DFT results

Crystal, Space group, Case, Theory, Remark, Result
NbFe4Co, F-43m, -, hybrid DFT (HSE06), -, computed E_gap 0.0 eV
Zr2CoPtCu2Ga2, P-4m2, -, PBEsol+SOC, -, electronic density of states near the Fermi level (within about 0.2 eV) 0.653 states/eV per atom
Sn3NiRu2La3, P-62m, -, LDA (VWN), -, electronic density of states near the Fermi level (within about 0.2 eV) 0.662 states/eV per atom
ordered SrHf0.5Zr0.5Sb2, P2/m, -, DFT-LDA, -, electronic density of states near the Fermi level (within about 0.2 eV) 0.218 states/eV per atom
AuCs5O2Te, P4/mmm, +0.75% axial strain in the [001] direction, ωB97X, -, strong-absorption onset (α = 10 μm⁻¹) 7.340 eV; R at 589 nm 5.902 %; RI at 589 nm 1.642; imaginary part of the refractive index at 589 nm 0.000; RI at 193 nm 1.905; imaginary part of the refractive index at 193 nm 0.002
Fe3Cu, Pm-3m, -, BEEF-vdW, -, net spin moment 1.9 μ_B/atom
CdAl2Co4Mn, Pmmm, in the MnCo4Al2In lattice, DFT (r2SCAN), -, electronic density of states near the Fermi level (within about 0.2 eV) 0.541 states/eV per atom; spin polarization around the Fermi energy 3.52 %; maximum site-projected spin moment 3.142 Bohr magnetons
WZr4, I4/m, -, DFT-LDA, -, electronic density of states near the Fermi level (within about 0.2 eV) 1.194 states/eV per atom
Cu2Co, P-3m1, under biaxial strain of +3% in the (0001) plane, mBEEF, "doubtful: the run may have ended in a false, metastable or unconverged electronic or spin state", electronic density of states near the Fermi level (within about 0.2 eV) 0.631 states/eV per atom; mean carrier speed at the Fermi energy 4.493 10⁵ m/s; spin polarization around the Fermi energy -51.94 %; maximum site-projected spin moment 1.732 Bohr magnetons
RhVCoSe4, Cm, -, PET-OMat-S (machine-learned potential), -, frequency of the lowest Γ-point optical mode (negative values denote imaginary frequencies) 97.36 1/cm
ordered MoS0.75Se0.25Te, P3m1, "(0001) in-plane biaxial strain of +3%, no out-of-plane cell relaxation", rev-vdW-DF2, -, computed E_gap 0.0 eV
KO2I, C2/c, -, DFT (PBEsol), doubtful, "average electronic part of the relative permittivity 3.678; n_avg (long-wavelength limit, mean over directions) 1.918"